First-principles data

clean Si(001)-(2×1) whose top two atomic layers are Ge, neutral In atom on Si's site, 2.36 nm² slab cell / r²SCAN+rVV10 (remark: includes a rearrangement of the surface) / mean length of the In atom's bonds to the host (in the third atomic layer (under a dimer row)) 2.78 Å / mean length of the In atom's bonds to the host (in the fourth atomic layer (under a dimer row)) 2.62 Å
clean Si(001)-2×1 whose outermost atomic layer is Sb, neutral In atom on Si's site, 2.36 nm² slab cell / r²SCAN+rVV10 (remark: includes a rearrangement of the surface) / mean length of the In atom's bonds to the host (in the third atomic layer (under a dimer row)) 2.54 Å
clean Ge(001)-2×1, neutral In atom on Ge's site, 1.28 nm² cell / r²SCAN+rVV10 (remark: includes a rearrangement of the surface) / mean length of the In atom's bonds to the host (in the third atomic layer (under a dimer row)) 2.81 Å